Computed values

TiTaW (Imma) was studied in MS2 (remark: doubtful: it includes the strain energy of another functional's geometry), where its ΔH_f equals 0.0 eV/atom. Within WC, ordered Hg0.5Cd0.5S0.5Se0.5 (P3m1, #156) is found to have a ΔH_f of -0.4 eV/atom. BaO (P4/nmm, #129) was studied in LDA, where its ΔH_f equals -2.7 eV/atom. When BaO (Fm-3m) is measured, the formation enthalpy is -553.5 kJ/mol. AlSbO3 (Pm-3m, #221) was studied in revPBE, where its ΔH_f equals -1.6 eV/atom. Within LDA, Zr2TiS6 (P-3m1, #164) (remark: doubtful: it includes the strain energy of another functional's geometry) is found to have a ΔH_f of -1.5 eV/atom. Within SevenNet-l3i5 (machine-learned potential), SrPbSnTiO6 (I-4) is found to have a ΔH_f of -2.3 eV/atom. Within LAK, HfTiVN3 (C2/m) (remark: doubtful: it includes the strain energy of another functional's geometry) is found to have a ΔH_f of -1.6 eV/atom. LiTaO3 (P4/mbm, #127) was studied in SevenNet-l3i5 (machine-learned potential), where its ΔH_f equals -2.6 eV/atom. In experiments on LiTaO3 (hexagonal, R3c), the formation enthalpy is -1419.2 kJ/mol (298 K).